First-principles data

Task: estimate the LDA result for a Ga<sub>Ge</sub> center in Zr<sub>5</sub>Ge<sub>3</sub> [P6<sub>3</sub>/mcm] (16.7% Ga).
Answer: density of states within about 0.4 eV of the Fermi level 0.516 states/eV per atom

Task: estimate the PBE result for a (111) surface slab of AuBi<sub>2</sub> (about 8 Å thick, with Sn for the outermost Bi).
Answer: mean distance to the nearest neighbour 3.026 Å, height between the outermost atoms 5.946 Å and distance from a replaced site to the nearest atom of the rest of the film 3.045 Å

Task: estimate the MACE-MPA-0 (machine-learned potential) result for BaFeCoAs<sub>2</sub> [I-4m2].
Answer: shear modulus (Hill average) 33.93 GPa, Young's modulus (Hill average) 90.15 GPa, elastic constant C11 143.1 GPa, elastic constant C12 48.77 GPa, elastic constant C13 76.18 GPa and elastic constant C33 101.5 GPa

Task: estimate the PBE result for a Zn<sub>Al</sub> center (site 2 of 2) in Ga<sub>5</sub>Al<sub>2</sub>PAs<sub>6</sub> [Cm] (1 in 6).
Answer: lattice constant a 6.988 Å, lattice constant b 4.034 Å, lattice constant c 23.14 Å, mean distance from the doped site to its 4 nearest neighbours 2.460 Å and change in volume per atom -0.148 %

Task: estimate the PBE result for a P<sub>N</sub> center in δ′-Ti<sub>2</sub>N (1 in 10).
Answer: lattice constant a 4.212 Å, lattice constant c 8.947 Å, mean distance from the doped site to its 6 nearest neighbours 2.273 Å and change in volume per atom 3.995 %

Q: What does PBE give for the (110) surface of osbornite (TiN) (8.9 Å film) (remark: doubtful: it includes the strain energy of another functional's geometry)?
A: The surface energy is 2.65 J/m2.

Q: What does PBEsol give for a Ge<sub>Al</sub> center in MgZnAl<sub>4</sub>S<sub>8</sub> [I-4m2] (1 in 8)?
A: The lattice constant a is 7.143 Å, the lattice constant c is 10.12 Å, the mean distance from the doped site to its 6 nearest neighbours is 2.506 Å and the change in volume per atom is 0.965 %.

Q: What does vdW-DF-C09 give for P substituting for S (next to 2 Sn and 1 Zr) in ZrSnS4 [P2/m] (25% P)?
A: The computed gap between filled and empty levels is 0.000 eV.

Task: estimate the PBE result for Fe6AlAsN2 [I-42m].
Answer: density of states within about 0.2 eV of the Fermi level 0.615 states/eV per atom, spin polarisation near the Fermi level 14.65 % and largest spin moment on one atom 1.604 μB

Task: estimate the r2SCAN result for the (110) surface of antifluorite Li2Se [Fm-3m] (8.5 Å film).
Answer: electron affinity 1.72 eV

Q: What does LDA give for a Pb<sub>Al</sub> center (site 8 of 8) in ordered AlSe<sub>0.875</sub>S<sub>0.125</sub> [Cm] (1 in 16) (remark: doubtful: it includes the strain energy of another functional's geometry)?
A: The substitution energy is 1.95 eV.

Task: estimate the PBEsol result for ScIn2Al3N6 [P3m1].
Answer: lattice constant a 3.290 Å and lattice constant c 16.30 Å

Task: estimate the PBE+D3(BJ) result for In<sub>3</sub>GaTeSe<sub>3</sub> [Cm].
Answer: volume 29.6 Å³/atom

Task: estimate the LDA result for a Sn<sub>Bi</sub> center in Li<sub>2</sub>NbBiO<sub>6</sub> [R3] (1 in 4).
Answer: lattice constant a 5.266 Å, lattice constant c 13.96 Å, mean distance from the doped site to its 6 nearest neighbours 2.074 Å and change in volume per atom -1.074 %

Q: What does PBEsol give for the (100) surface of TaWO4 [Cmmm] (7.0 Å film)?
A: The work function is 5.00 eV.

Q: What does r2SCAN give for a S<sub>N</sub> center (next to 4 Ga) in Ga<sub>3</sub>AlN<sub>2</sub>P<sub>2</sub> [Cm] (1 in 8)?
A: The substitution energy is 0.01 eV.